Crystal & System & Functional & Remark & ΔE of the conversion reaction [eV] \\
\hline
clean (0001) facet of α-Al$_2$O$_3$ & reaction Al* + GaCl3(g) → [1 Ga in Al's place]* + AlCl3(g) at a top Al atom (originally bonded to 3 O), 1.37 nm^2 surface supercell & r2SCAN+rVV10 & not checked against measurements & 1.12 \\